Calculated properties

When a Ga_Co center in orthorhombic intermetallic WMoRu5Co [Amm2, orthorhombic] (1 in 4) is calculated with r2SCAN, the substitution energy is -0.69 eV.